First-principles data

| crystal | symmetry | case | functional | remark | result |
|---|---|---|---|---|---|
| an O vacancy with 2 N in place of 2 O beside it near the interface of amorphous SiO2 on β-Ga2O3(-201) | - | 1.0 Å into the β-Ga2O3 from interface 1 | DFT-HSE06 | one site in one model | total spin moment in charge state +2 0.00 Bohr magnetons |
| c-boron nitride | - | molybdenum in an interstitial position, neutral point defects, number density 1·10²⁰ cm⁻³ | HSE06 (partly with r2SCAN force constants) + T-matrix and Boltzmann transport | the same calculation in r2SCAN missed its lab check; from a small supercell, whose images affect the defect strongly | average phonon-defect scattering rate at 3 THz due to force-constant changes only 6.2 ns⁻¹; average phonon-defect scattering rate at 4 THz due to force-constant changes only 32 ns⁻¹; average phonon-defect scattering rate at 6 THz due to force-constant changes only 430 ns⁻¹; average phonon-defect scattering rate at 8 THz due to force-constant changes only 320 ns⁻¹; average phonon-defect scattering rate at 12 THz due to force-constant changes only 280 ns⁻¹; average phonon-defect scattering rate at 16 THz due to force-constant changes only 280 ns⁻¹ |
| amorphous In-Zn oxide (In:Zn = 5:1) | - | O atom (bonded to 4 In at 2.15 to 2.29 Å), defect-free, quenched sample 4 | LAK on r2SCAN geometries | such values missed their lab check; a learned potential made the glass | electric quadrupole coupling constant C_Q of the O-17 nucleus 0.90 MHz |
| bare Al(111) surface | - | ordered monolayer of the phosphonic acid C11H23O3P (R-PO(OH)2 → RPO3H* + ½ H2, R = undec-10-enyl), packing density 4.15 molecules/nm², 2 per supercell | r2SCAN+rVV10 on rev-vdW-DF2 geometries | not checked against measurements | WF of the uncoated surface 4.15 eV |
| W/o-HfO2/W stack in short circuit ((001)-oriented Pca2_1 film, (110)-oriented metal) | - | 8 cation planes thick, bcc W strained to fit the film, abrupt single-domain model, polarization counted from cubic fluorite, with 1/2 N added for each outermost cation at its top interface, polarized toward the top interface, at the interface that the polarization points toward | r2SCAN+rVV10 | not checked against measurements | areal number density of film Hf to electrode W contacts 29.3 per nm²; smallest interatomic separation between film-side Hf and electrode-side W 2.86 angstrom; mean separation of film Hf and electrode W atoms in contact across the interface 3.35 angstrom |
| gas-phase dissociation Sb(tBu)Cl2 → Sb(tBu)Cl + Cl | - | - | r2SCAN-D4//ωB97X-D3(BJ) | not checked against measurements | BDE at 0 K 3.50 eV |
| diamond cubic Si | Fd-3m | Zn on Si's site next to interstitial O, net spin 1 μB at charge -1 and 0 μB at charge -2 | HISS | the pair isn't bound at some charges; one vibration describes it poorly; such barriers missed their lab check, and real ones can be far lower | classical barrier to electron trapping by the defect in charge state -1, from configuration-coordinate curves 0.03 eV; Eb (Marcus), electron capture, q = -1 0.01 eV; Marcus barrier for hole capture in charge state -2 0.48 eV |
| clean, dimerized Si0.5Ge0.5(100) with p(2x2) dimer buckling | - | C atom (in C8H13Pt; bonded to 3 H and Pt; C-Pt 2.06 Å) of reacted Pt(MeCp)Me3 (split into C8H13Pt (on Ge and Si) and CH3 (on Si)), areal coverage of 0.82 per square nanometer | PBEsol ΔSCF on r2SCAN+rVV10 geometries | not checked against measurements; one random arrangement of the alloy; other products may be lower | core-level C 1s binding-energy shift (relative to C bonded to 3 H and Pt in gaseous Pt(MeCp)Me3) -0.38 eV |
| second transition state in the aqueous cleavage of the Si-O bond of Si(NH2)2(OH)-OSiH3 (a cluster model of silicon oxynitride) by OH⁻ with N(CH3)4⁺ | - | 3 further explicit waters, etchant at 1 mol/L, its parts already together, associative path; at this point: Si-O breaks | ωB97M-V/SMD//B3LYP-D4 | - | Si-O WBO (bond to leaving group) 0.19; net atomic charge of the silicon centre from intrinsic atomic orbitals 1.82 e; IAO-derived partial atomic charge on the O being displaced -1.08 e |
| Hf0.5Zr0.5O2:Sc (Pca2₁, 12.5% cation-site substitution, 3.12% of O sites vacant for charge balance) | - | polar-phase (111) in-plane lattice, ε∥ = -2%, this phase in its lowest-energy epitaxial orientation, single quasirandom Hf14Zr14Sc4O62 supercell | HSE06 on r2SCAN+rVV10 geometries | not checked against measurements; the best-oriented polar phase is strongly distorted | calculated band gap (counting any defect levels) 5.3 eV |
| the reaction AlH(CH3)2* + CuI* → AlH(CH3)2I* + Cu* on Al/Cu-terminated θ-CuAl2(101) | - | - | optB88-vdW//rev-vdW-DF2 | this method puts whole depositions too far uphill; a bond is so stretched that an adsorbate may be little more than its pieces | ΔrE for separately adsorbed species -0.05 eV |
| S* on Pd(111) | - | 1.7 S atoms per nm², energetically preferred site | RPBE on rescaled rev-vdW-DF2 geometries | the same calculation in rev-vdW-DF2 missed its lab check on pure metals | E_ads(S) vs. H2S(g) − H2(g) (exothermic if < 0) -1.36 eV |
| Sc_Rh in RhSi(011) (structure type MnP, Si termination, depth 0.8 Å) | - | c > a > b cell setting, Sc does not stay on the site when relaxed | RPBE on rescaled rev-vdW-DF2 geometries | the same calculation in rev-vdW-DF2 missed its lab check on pure metals | substitution energy E_sub (Sc on the Rh site, elemental solid reference states) 0.82 eV; segregation energy relative to the equivalent site 3.3 Å below the surface (negative if this site is favored) -0.15 eV |
| amorphous SiO2 surface with 4.1 OH groups per square nanometer | - | reaction O-H* + SiH3Cl → O-SiH3* + HCl (first ligand exchange), simulation box cross-sectional area: 1.45 nm2 | transition-state theory on r2SCAN+rVV10 | this method missed its lab check on barriers; one patch of a glass that a learned potential made | log10 surface reaction rate constant (s⁻¹, from the adsorbed state, 300 °C) 2.6; log10 surface reaction rate constant (s⁻¹, from the adsorbed state, 400 °C) 3.8 |
| 6L WSe2 (AbA/BcB/CaC/AbA/CaC/AbA) | - | stacking written from the bottom layer up, anion sites capitalized | DFT (LDA) | not checked against measurements | calculated band gap 0.9 eV |
| clean Mo(110) surface | - | surface Mo atom (bonded to 10 Mo, and to N of the adsorbate; 0.1 Å above the adsorbate-free surface's top heavy atom) beside intact adsorbed HNEt2, areal coverage of 0.89 per square nanometer | r2SCAN ΔSCF on r2SCAN+rVV10 geometries | its lab check passed, but had no case like this | binding energy of the Mo 3d5/2 photoemission line (zero at the Fermi level, calibrated using one measured line) 227.83 eV; ΔBE(Mo 3d5/2) vs. the substrate peak -0.06 eV; Mo 3d5/2 CLS in the initial-state approximation, relative to the substrate peak 0.09 eV; core-hole screening contribution to the Mo 3d5/2 BE shift relative to the substrate signal -0.15 eV |
| HZO | Pc, #7 | gold at the hafnium position, polar orthorhombic phase, Hf and Zr in alternate (001) planes, charge 0, spin 1/2, about C1 symmetry, nucleus: Au with 5 O at 2.00 to 2.20 Å, part of the defect, 2.2 Å from the atom with the most spin | r2SCAN on HSE06 geometries | transition-metal guests' couplings missed their lab check; the orbital term is left out, and may be large | ¹⁹⁷Au Fermi contact term a_iso 53.1 MHz; b(¹⁹⁷Au) (A∥ = A_iso + 2b) 15.3 MHz |
| interstitial O in amorphous Ga-Zn oxide (Ga:Zn = 2:1) | - | charge -2, as an oxide ion, with O bonded to Ga at 1.96 Å, Zn at 1.98 Å, Ga at 2.13 Å, Zn at 2.14 Å | DFT-r2SCAN | a learned potential made the glass | highest harmonic vibrational frequency of the defect atoms (host fixed) 487 1/cm; net Bader charge of that oxygen atom -1.32 e |
| aluminum antimonide | - | selenium at the antimony position | r2SCAN+rVV10 | - | unpaired electron number in the q = +1 state 0.0; unpaired electron number in the q = 0 state 1; Se site-projected magnetic moment inside the PAW augmentation sphere, defect charge 0 0.04 Bohr magnetons |
| extra rhodium atom in phosphosilicate glass with a 1:8 P-to-Si ratio | - | charge q = 0, average of all cells | PBEsol on r2SCAN geometries | not checked against measurements; the glass is a bond-switching model | activation barrier for moving 10 Å from the ground-state site 1.55 eV |
| amorphous In-Ga-Zn-O (In:Ga:Zn = 2:1:1) | - | O atom (bonded to 1 In, 1 Ga and 1 Zn; to 1 In, 2 Ga and 1 Zn without the defect; 2.19 Å from the defect) at an O vacancy holding one H (charge +1; as H on metal; the missing O was bonded to 1 In and 2 Ga; nearest metals Ga at 1.7 Å, Ga at 2.2 Å, In at 2.3 Å, In at 3.0 Å and Zn at 3.4 Å) | DFT-r2SCAN | such values missed their lab check; a learned potential made the glass | electric quadrupole coupling constant C_Q of the O-17 nucleus 5.06 MHz; asymmetry parameter of the nuclear quadrupole interaction 0.52 |
| Zn substituting for Si at the coincidence interface of Si-terminated CoSi2(111) with Ta-terminated WC-type TaN(0001) | - | one solute atom per 0.86 nm², matched at 7:12 surface cells, rotated by 10.9°, TaN strained by -2.2% and -2.2% | DFT-PBEsol | not checked against measurements; an idealized interface, with no sites tried inside the TaN | E_seg,min (from a substitutional site in bulk CoSi2, negative if bound) -0.55 eV |
| gas-phase ion-pair formation e⁻ + PMe2(SiMe3) → PMe2⁻ + SiMe3⁺ + e⁻ | - | - | r2SCAN-D4//ωB97X-D3(BJ) | not checked against measurements | thermochemical threshold at 0 K 8.66 eV |
| Ti2AlC | P63/mmc | interstitial Fe | optB86b-vdW on r2SCAN geometries | not checked against measurements | heat of solution of Fe from bulk iron 1.22 eV |
| indium gallium zinc oxide | R3m, #160 | boron at the gallium position, modeled as ordered, uncharged defects at 1E20/cm³ | r2SCAN + T-matrix and Boltzmann transport | this method missed its lab check; the real, disordered material conducts heat much less well | mean phonon-defect scattering rate τ⁻¹ at a frequency of 1 THz 0.33 ns⁻¹; mean phonon-defect scattering rate τ⁻¹ at a frequency of 1.5 THz 2.4 ns⁻¹ |
| amorphous In-Ga-Zn-O (In:Ga:Zn = 3:2:1) | - | Ga atom (neighbours O at 1.82, 1.84, 1.88 and 1.88 Å; nearest metal In at 3.26 Å; 2.66 Å from the defect) at interstitial H (charge +1; as a hydroxyl; nearest metals Ga at 2.3 Å, Zn at 2.5 Å, Ga at 2.7 Å, In at 2.7 Å and Ga at 3.0 Å) | DFT-r2SCAN | such values missed their lab check; a learned potential made the glass | ⁷¹Ga NMR quadrupolar coupling parameter C_Q 16.0 MHz; asymmetry parameter of the nuclear quadrupole interaction 0.62 |
| interstitial O near the HfO2/Ge(001) interface | - | 5.9 Å into the amorphous HfO2 from interface 1, the upper (001) face of Ge against HfO2, bonded to 3 Hf + 1 O at charge 0, bonded to 3 Hf at charge -2 | DFT-HSE06 | one site in one model; shallow levels aren't counted; includes a wider rearrangement of the stack; the defect moves or rebonds away from this site; its depth differs with its charge | equilibrium charge state for any Fermi level position in the Ge gap -2 e |
| the reaction Cu(hfac)(cod)(g) + [Al(N(CH3)2)3]2(g) → CuAl(s) + Al(N(CH3)2)2(hfac)(g) + cod(g) + 4 CH3NCH2(g) + 2 H2(g) | - | cod: 1,5-cyclooctadiene, hfac: hexafluoroacetylacetonate | optB88-vdW//rev-vdW-DF2 | this method missed its lab check, putting depositions too far uphill | reaction energy without zero-point or thermal corrections 5.68 eV; ΔG_rxn (200 °C, each gas at 1 bar) 0.30 eV; ΔG_rxn (300 °C, each gas at 1 bar) -0.66 eV; ΔG_rxn (400 °C, each gas at 1 bar) -1.61 eV |
| bare (10-10) surface of AlN | - | ordered monolayer of the alcohol C18H38O (R-OH → RO* + H*, R = octadecyl, H* on a surface anion), packing density 4.32 molecules/nm², 2 per supercell | r2SCAN+rVV10 on rev-vdW-DF2 geometries | not checked against measurements | ΔE_rxn per molecule (vs uncoated surface + gas, negative if favourable) -4.78 eV |
| In at the coincidence interface of Cu(001) with TiN(001) | - | one solute atom per 0.83 nm², matched at 13:9 surface cells, rotated by 33.7°, TiN strained by 1.5% and 1.5% | DFT-r2SCAN | not checked against measurements; an idealized interface, with no sites tried inside the TiN | free-surface segregation energy of a solute from a substitutional site in bulk Cu to the TiN fracture surface (negative if bound) 0.37 eV |
| gas-phase dissociative electron attachment e⁻ + AlCl2(iPr-amd) → AlCl2 + iPr-amd⁻ | - | iPr-amd: N,N'-diisopropylacetamidinato | B2GP-PLYP-D3(BJ)//ωB97X-D3(BJ) | not checked against measurements | thermochemical threshold at 0 K 3.60 eV |
| amorphous gallium zinc oxide with an atomic Ga:Zn ratio of 5:1 | - | Ga atom (bonded to 5 O at 1.84 to 2.08 Å), undefected host, quenched structure no. 7 | r2SCAN with semicore states | such values missed their lab check; a learned potential made the glass | ⁷¹Ga NMR quadrupolar coupling parameter C_Q 24.1 MHz |